{"formula": "2H-CuGaO2", "sg": "P63/mmc", "case": "(0001) biaxial strain, ε = +2%", "xc": "PBE", "strain energy [meV/atom]": 6.601, "mean in-plane stress (negative in compression) [GPa]": 4.751}
{"formula": "cubic BaTiO3", "sg": "Pm-3m", "case": "+1.5% biaxial strain in the (110) plane", "xc": "rigid-ion Morse (force field)", "strain energy [meV/atom]": 6.046, "mean in-plane stress (negative in compression) [GPa]": 4.920}